Calculated properties

| Formula | System | Functional | Remark | Result |
|---|---|---|---|---|
| two-Si-coordinated N dangling bond with extra H near the interface of Si3N4 and the polar faces of Al0.25Ga0.75N | interface 1, a-Si3N4 on the metal face of Al0.25Ga0.75N(0001), 3.3 Å into the Si3N4 | r2SCAN | one site in one model; a lower structure may be missing; not checked against measurements | binding energy (positive if bound) relative to a free H atom (charge 0 before and after) 4.72 eV; binding energy (positive if bound) relative to a free H atom (Fermi level at the VBM of Al0.25Ga0.75N) 4.72 eV |
| two-Si-coordinated N dangling bond with extra H near the interface of Si3N4 and the polar faces of GaN | 3.4 Å deep in a-Si3N4 on N-face GaN (000-1), interface 2 | HISS | one site in one model; the defect moves or rebonds away from this site; its rebonding leaves an atom further out short of a bond; a lower structure may be missing; a form with H as a separate proton is probably lower; not checked against measurements | binding energy (positive if bound) relative to a free H atom (Fermi level at the VBM of GaN) 2.97 eV |
| substitutional N on the Si site with added H near the Si4O5N2/Si(001) interface | z = 3.9 Å into Si, with z = 0 at interface 1 | r2SCAN | one site in one model; not checked against measurements | binding energy (positive if bound) relative to a free H atom (charge 0 before and after) 3.19 eV; binding energy (positive if bound) relative to a free H atom (Fermi level at the VBM of Si) 3.19 eV; binding energy (positive if bound) relative to a free H atom (Fermi level at mid-gap of Si) 3.19 eV; binding energy (positive if bound) relative to a free H atom (Fermi level at the CBM of Si) 3.11 eV |
| oxygen-vacancy–hydrogen complex near the interface of an amorphous HfO2 film on amorphous InGaZnO4 | 6.3 Å into the a-InGaZnO4 from interface 1 | HSE06 | one site in one model; the passivant doesn't stay bonded at the defect; its depth differs with its charge; not checked against measurements | binding energy (positive if bound) relative to a free H atom (charge +1 before and after) 3.92 eV |
| an O vacancy with added H near the interface of orthorhombic Hf0.5Zr0.5O2(100) on amorphous SiO2 | 5.9 Å into the orthorhombic Hf0.5Zr0.5O2 from interface 1 | HISS | one site in one model; the passivant doesn't stay bonded at the defect; a nearby site is lower; a lower state of another sort isn't counted; its depth differs with its charge; not checked against measurements | binding energy (positive if bound) relative to a free H atom (Fermi level at the VBM of orthorhombic Hf0.5Zr0.5O2) 5.43 eV |
| (V_O + H) complex near the interface of an amorphous Al2O3 layer on ZnO(11-20) | 0.5 Å into the a-Al2O3 from interface 1 | r2SCAN | one site in one model; a lower structure may be missing; the passivant doesn't stay bonded at the defect; its depth differs with its charge; not checked against measurements | binding energy (positive if bound) relative to a free H atom (Fermi level at the VBM of ZnO) 3.89 eV; binding energy (positive if bound) relative to a free H atom (Fermi level at mid-gap of ZnO) 3.27 eV; binding energy (positive if bound) relative to a free H atom (Fermi level at the CBM of ZnO) 2.65 eV |
| indium-vacancy–hydrogen complex near the interface of an amorphous HfO2 film on amorphous In2O3 | 0.8 Å into the a-In2O3 from interface 1 | r2SCAN | one site in one model; the carrier is trapped on other atoms nearby; not checked against measurements | binding energy (positive if bound) relative to a free H atom (charge 0 before and after) 4.69 eV |
| a Ga vacancy with added H near the interface of pseudomorphic Al0.25Ga0.75N on GaN(0001) | 4.2 Å into the Al0.25Ga0.75N from interface 1, the Ga face, (0001), of GaN against Al0.25Ga0.75N | r2SCAN | one site in one model; not checked against measurements | binding energy (positive if bound) relative to a free H atom (charge 0 before and after) 4.72 eV; binding energy (positive if bound) relative to a free H atom (charge -1 before and after) 4.83 eV; binding energy (positive if bound) relative to a free H atom (charge -2 before and after) 4.93 eV; binding energy (positive if bound) relative to a free H atom (Fermi level at mid-gap of GaN) 4.83 eV; binding energy (positive if bound) relative to a free H atom (Fermi level at the CBM of GaN) 4.26 eV |